Calculated properties

## ordered Ba₀.₅Sr₀.₅O₂ (Cmmm, orthorhombic)
SOGGA results
remark: doubtful: it includes the strain energy of another functional's geometry
ΔH_mix relative to BaO₂ (I4/mmm) and SrO₂ (I4/mmm): 25.40 meV atom⁻¹